Simulation summary

orthorhombic Mg$_{6}$Ga$_{5}$Bi in Cmmm | r²SCAN | permittivity at 633 nm (ε1) -15 | permittivity at 633 nm (ε2) 19
tetragonal Ca$_{2}$NiRhSi$_{2}$ in P$\bar{4}$m2 | r²SCAN | permittivity at 633 nm (ε1) -1.4 | permittivity at 633 nm (ε2) 16
modderite (CoAs) | r²SCAN | permittivity at 633 nm (ε1) 3.0 | permittivity at 633 nm (ε2) 17
tetragonal La$_{2}$RuIr$_{3}$As$_{4}$ in P$\bar{4}$m2 | r²SCAN | permittivity at 633 nm (ε1) 6.3 | permittivity at 633 nm (ε2) 16
DyPt2Si in Pnma | r²SCAN | permittivity at 633 nm (ε1) 6.6 | permittivity at 633 nm (ε2) 21
orthorhombic ZrCuAl in Imma | r²SCAN | permittivity at 633 nm (ε1) -4.3 | permittivity at 633 nm (ε2) 18
FeRh4CuAl2 in P4/mmm | r²SCAN | permittivity at 633 nm (ε1) 2.7 | permittivity at 633 nm (ε2) 26
tetragonal Ca$_{2}$Cu$_{4}$GeSi$_{3}$ in P$\bar{4}$m2 | r²SCAN | permittivity at 633 nm (ε1) -9.6 | permittivity at 633 nm (ε2) 10
tetragonal Mg$_{6}$ZnGa in I4/mmm | r²SCAN | permittivity at 633 nm (ε1) -33 | permittivity at 633 nm (ε2) 14
orthorhombic Sc$_{2}$Ga$_{3}$Sn$_{3}$ in Pmmm | r²SCAN | permittivity at 633 nm (ε1) -19 | permittivity at 633 nm (ε2) 30
tetragonal CaCu$_{8}$Sb$_{4}$ in I4/m | r²SCAN | permittivity at 633 nm (ε1) 3.8 | permittivity at 633 nm (ε2) 21
orthorhombic Sc$_{2}$Zn$_{3}$Ga$_{3}$ in Pmmm | r²SCAN | permittivity at 633 nm (ε1) 3.4 | permittivity at 633 nm (ε2) 29
Ba5In5Si in P-6m2 | r²SCAN | permittivity at 633 nm (ε1) 0.29 | permittivity at 633 nm (ε2) 21
rhombohedral HfZr$_{3}$C$_{3}$N in R3m | r²SCAN | permittivity at 633 nm (ε1) 7.2 | permittivity at 633 nm (ε2) 6.4
monoclinic BaMg$_{11}$Au in C2/m | r²SCAN | permittivity at 633 nm (ε1) -22 | permittivity at 633 nm (ε2) 16
ScZnGaSi in Pmmm | r²SCAN | permittivity at 633 nm (ε1) -4.4 | permittivity at 633 nm (ε2) 36
orthorhombic Ca$_{4}$AgAu$_{3}$ in Pmm2 | r²SCAN | permittivity at 633 nm (ε1) -5.4 | permittivity at 633 nm (ε2) 8.6
TaVP in P-62m | r²SCAN | permittivity at 633 nm (ε1) 3.0 | permittivity at 633 nm (ε2) 37
Ti2NbV in F-43m | r²SCAN | permittivity at 633 nm (ε1) 2.5 | permittivity at 633 nm (ε2) 17
triclinic Cu$_{6}$Zn$_{2}$Ge in P$\bar{1}$ | r²SCAN | permittivity at 633 nm (ε1) -17 | permittivity at 633 nm (ε2) 12
monoclinic Sr$_{4}$Ag$_{2}$Au$_{5}$ in P2/m | r²SCAN | permittivity at 633 nm (ε1) -3.7 | permittivity at 633 nm (ε2) 13
orthorhombic Hf$_{3}$S$_{4}$ in Cmmm | r²SCAN | permittivity at 633 nm (ε1) -9.1 | permittivity at 633 nm (ε2) 6.6
Pd5Cu2Sn in I4/mmm | r²SCAN | permittivity at 633 nm (ε1) -8.1 | permittivity at 633 nm (ε2) 17
tetragonal Y$_{2}$HfPt$_{4}$Ga$_{3}$ in P$\bar{4}$m2 | r²SCAN | permittivity at 633 nm (ε1) -0.57 | permittivity at 633 nm (ε2) 15
rhombohedral La$_{3}$Y$_{5}$Se$_{8}$ in R$\bar{3}$m | r2SCAN+rVV10 | permittivity at 633 nm (ε1) -3.7 | permittivity at 633 nm (ε2) 3.0
tetragonal CsCu$_{2}$Se$_{2}$ in I4/mmm | r²SCAN | permittivity at 633 nm (ε1) 5.7 | permittivity at 633 nm (ε2) 1.5
rhombohedral Rb$_{2}$Pt$_{2}$Cd in R$\bar{3}$m | r2SCAN+rVV10 | permittivity at 633 nm (ε1) -3.5 | permittivity at 633 nm (ε2) 4.7
monoclinic La$_{4}$CoPt in C2/c | r²SCAN | permittivity at 633 nm (ε1) 0.63 | permittivity at 633 nm (ε2) 18
tetragonal HfZrTi$_{2}$P$_{2}$ in I4mm | r²SCAN | permittivity at 633 nm (ε1) -0.82 | permittivity at 633 nm (ε2) 21
rhombohedral SrZr$_{3}$N$_{4}$ in R$\bar{3}$m | r²SCAN | permittivity at 633 nm (ε1) -4.3 | permittivity at 633 nm (ε2) 1.7
hexagonal HoIrIn in P$\bar{6}$2m | r²SCAN | permittivity at 633 nm (ε1) -2.2 | permittivity at 633 nm (ε2) 14
monoclinic Sr$_{2}$AgAu$_{6}$Si in C2/m | r²SCAN | permittivity at 633 nm (ε1) -8.8 | permittivity at 633 nm (ε2) 13